Simulation summary

r²SCAN+rVV10 gives triclinic AlHg2TlCl4 (space group P1, no. 1) an avg. Bader vol. (Tl) of 30.7 Å^3, an avg. Bader vol. (Hg) of 34.2 Å^3, an avg. Bader vol. (Al) of 4.5 Å^3 and an avg. Bader vol. (Cl) of 30.9 Å^3.

r²SCAN+rVV10 predicts that monoclinic ZnTlRbI4 (space group P21/m, no. 11) has an avg. Bader vol. (Rb) of 29.4 Å^3, an avg. Bader vol. (Tl) of 34.4 Å^3, an avg. Bader vol. (Zn) of 15.2 Å^3 and an avg. Bader vol. (I) of 50.6 Å^3.

r²SCAN predicts that Y4CuAl12 (space group Im-3m) has an avg. Bader vol. (Y) of 16.0 Å^3, an avg. Bader vol. (Cu) of 24.8 Å^3 and an avg. Bader vol. (Al) of 19.1 Å^3.

r²SCAN predicts that triclinic Ti2ON2 (space group P1, no. 1) has an avg. Bader vol. (Ti) of 7.4 Å^3, an avg. Bader vol. (O) of 11.9 Å^3 and an avg. Bader vol. (N) of 12.8 Å^3.

r²SCAN gives tetragonal Al12NbZr3 (space group P4mm, no. 99) an avg. Bader vol. (Zr) of 16.4 Å^3, an avg. Bader vol. (Nb) of 20.8 Å^3 and an avg. Bader vol. (Al) of 16.6 Å^3.

r²SCAN+rVV10 predicts that triclinic C9H18N4O6 (space group P1, no. 1) has an avg. Bader vol. (C) of 6.5 Å^3, an avg. Bader vol. (H) of 4.4 Å^3, an avg. Bader vol. (O) of 16.8 Å^3 and an avg. Bader vol. (N) of 14.2 Å^3.

r²SCAN gives tetragonal Zn5Au2Rh (space group I4/mmm, no. 139) an avg. Bader vol. (Rh) of 17.9 Å^3, an avg. Bader vol. (Au) of 19.1 Å^3 and an avg. Bader vol. (Zn) of 12.2 Å^3.

r²SCAN+rVV10 gives triclinic C6H18Cl2N2O4 (space group P1, no. 1) an avg. Bader vol. (C) of 7.0 Å^3, an avg. Bader vol. (H) of 4.1 Å^3, an avg. Bader vol. (O) of 17.5 Å^3, an avg. Bader vol. (N) of 12.4 Å^3 and an avg. Bader vol. (Cl) of 33.9 Å^3.

r²SCAN+U gives monoclinic NiZnBaF7 (space group P21/c, no. 14) an avg. Bader vol. (Ba) of 23.1 Å^3, an avg. Bader vol. (Zn) of 8.5 Å^3, an avg. Bader vol. (Ni) of 7.1 Å^3 and an avg. Bader vol. (F) of 12.7 Å^3.

r²SCAN predicts that NiCu5Zn6 (space group Cmmm) has an avg. Bader vol. (Ni) of 12.6 Å^3, an avg. Bader vol. (Cu) of 12.5 Å^3 and an avg. Bader vol. (Zn) of 12.0 Å^3.

r²SCAN gives L12 triiron aluminide an avg. Bader vol. (Fe) of 13.6 Å^3 and an avg. Bader vol. (Al) of 7.6 Å^3.

r²SCAN+U gives MnCr2RuO8 (space group Cmmm) an avg. Bader vol. (Mn) of 6.7 Å^3, an avg. Bader vol. (Cr) of 7.1 Å^3, an avg. Bader vol. (Ru) of 9.8 Å^3 and an avg. Bader vol. (O) of 10.8 Å^3.

r²SCAN+rVV10 predicts that orthorhombic HgCeCsTe3 (space group Cmcm, no. 63) has an avg. Bader vol. (Cs) of 39.3 Å^3, an avg. Bader vol. (Ce) of 22.5 Å^3, an avg. Bader vol. (Hg) of 27.4 Å^3 and an avg. Bader vol. (Te) of 47.0 Å^3.

r²SCAN gives LiHgNpO5 (space group C2/c) an avg. Bader vol. (Li) of 3.3 Å^3, an avg. Bader vol. (Hg) of 23.2 Å^3, an avg. Bader vol. (Np) of 13.3 Å^3 and an avg. Bader vol. (O) of 15.8 Å^3.

r²SCAN gives orthorhombic Pt3Ge2 (space group Pnma, no. 62) an avg. Bader vol. (Pt) of 18.3 Å^3 and an avg. Bader vol. (Ge) of 12.7 Å^3.

r²SCAN predicts that monoclinic In4Au5Ni (space group C2/m, no. 12) has an avg. Bader vol. (Ni) of 15.1 Å^3, an avg. Bader vol. (Au) of 22.4 Å^3 and an avg. Bader vol. (In) of 19.3 Å^3.

r²SCAN+rVV10 gives rhombohedral Y8Ge3SbTe4 (space group R-3m, no. 166) an avg. Bader vol. (Y) of 16.7 Å^3, an avg. Bader vol. (Ge) of 36.2 Å^3, an avg. Bader vol. (Sb) of 40.2 Å^3 and an avg. Bader vol. (Te) of 41.2 Å^3.

r²SCAN+rVV10 gives cubic CuFr2AsBr6 (space group Fm-3m, no. 225) an avg. Bader vol. (Fr) of 38.8 Å^3, an avg. Bader vol. (Cu) of 12.9 Å^3, an avg. Bader vol. (As) of 16.8 Å^3 and an avg. Bader vol. (Br) of 32.7 Å^3.

r²SCAN gives CaPtO3 (space group R-3) an avg. Bader vol. (Ca) of 11.7 Å^3, an avg. Bader vol. (Pt) of 13.1 Å^3 and an avg. Bader vol. (O) of 13.0 Å^3.

r²SCAN gives orthorhombic Bi2Zr3Hf (space group Cmmm, no. 65) an avg. Bader vol. (Hf) of 21.7 Å^3, an avg. Bader vol. (Zr) of 19.0 Å^3 and an avg. Bader vol. (Bi) of 30.2 Å^3.

r²SCAN+rVV10 gives monoclinic ZnH6S4O16 (space group P21/c, no. 14) an avg. Bader vol. (Zn) of 8.5 Å^3, an avg. Bader vol. (H) of 1.3 Å^3, an avg. Bader vol. (S) of 3.5 Å^3 and an avg. Bader vol. (O) of 15.8 Å^3.

r²SCAN predicts that orthorhombic In2CuSr (space group Cmcm, no. 63) has an avg. Bader vol. (Sr) of 20.7 Å^3, an avg. Bader vol. (Cu) of 19.4 Å^3 and an avg. Bader vol. (In) of 29.2 Å^3.

r²SCAN predicts that tetragonal ZnRuY2 (space group P4/mmm, no. 123) has an avg. Bader vol. (Y) of 15.7 Å^3, an avg. Bader vol. (Ru) of 28.6 Å^3 and an avg. Bader vol. (Zn) of 23.3 Å^3.

r²SCAN+rVV10 gives monoclinic Mg2UBa2As4 (space group C2/m, no. 12) an avg. Bader vol. (Ba) of 28.5 Å^3, an avg. Bader vol. (U) of 22.4 Å^3, an avg. Bader vol. (Mg) of 6.5 Å^3 and an avg. Bader vol. (As) of 38.7 Å^3.

r²SCAN predicts that monoclinic IrNb (space group P21/m, no. 11) has an avg. Bader vol. (Nb) of 12.7 Å^3 and an avg. Bader vol. (Ir) of 19.4 Å^3.

r²SCAN+rVV10 predicts that cubic RhTlCs2Br6 (space group Fm-3m, no. 225) has an avg. Bader vol. (Cs) of 39.9 Å^3, an avg. Bader vol. (Tl) of 26.9 Å^3, an avg. Bader vol. (Rh) of 14.7 Å^3 and an avg. Bader vol. (Br) of 36.1 Å^3.

r²SCAN predicts that tetragonal Mg3Ca2Sr (space group P4/mmm, no. 123) has an avg. Bader vol. (Sr) of 25.3 Å^3, an avg. Bader vol. (Ca) of 18.6 Å^3 and an avg. Bader vol. (Mg) of 45.6 Å^3.

r²SCAN+rVV10 predicts that rhombohedral Sn3PS4Cl3 (space group R3, no. 146) has an avg. Bader vol. (Sn) of 28.4 Å^3, an avg. Bader vol. (P) of 10.0 Å^3, an avg. Bader vol. (S) of 28.9 Å^3 and an avg. Bader vol. (Cl) of 33.5 Å^3.

r²SCAN+rVV10 predicts that monoclinic C16H16BrNO (space group P21, no. 4) has an avg. Bader vol. (C) of 10.2 Å^3, an avg. Bader vol. (H) of 6.4 Å^3, an avg. Bader vol. (O) of 17.4 Å^3, an avg. Bader vol. (N) of 14.4 Å^3 and an avg. Bader vol. (Br) of 34.2 Å^3.

r²SCAN gives Ag15In4Sn (space group P4/mmm) an avg. Bader vol. (Ag) of 18.3 Å^3, an avg. Bader vol. (In) of 18.4 Å^3 and an avg. Bader vol. (Sn) of 20.6 Å^3.

r²SCAN gives orthorhombic IrRu2W (space group Amm2, no. 38) an avg. Bader vol. (W) of 12.7 Å^3, an avg. Bader vol. (Ru) of 14.0 Å^3 and an avg. Bader vol. (Ir) of 16.0 Å^3.

r²SCAN gives tetragonal Al5IrCr (space group P4/mmm, no. 123) an avg. Bader vol. (Cr) of 14.4 Å^3, an avg. Bader vol. (Ir) of 38.2 Å^3 and an avg. Bader vol. (Al) of 11.8 Å^3.